First-principles data

Crystal; Symmetry; Functional; DOS at E_F with SOC [per eV per atom]
Mg4Co7Sb6 (magnesium cobalt antimonide); Im-3m; r²SCAN; 0.25